DFT results

formula, symmetry, theory, K0 [GPa]
In2Ga2PSb3, P3m1, PBEsol, 49
Pd₂AuAl, "P4/mmm, no. 123", r2SCAN, 167
ZrSeS₄, "P2/m, no. 10", PET-OMAD-S+D3(BJ) (machine-learned potential), 46
CoPtNi₆, "P-6m2, no. 187", r2SCAN, 220
HfZrRuCo, F-43m, PBEsol, 179
CaLaIrZn, "Amm2, no. 38", HSE06, 58
Zr₅C₄O, "Immm, no. 71", PBEsol, 230
Sc₂CoGa, "P4/mmm, no. 123", PBEsol, 101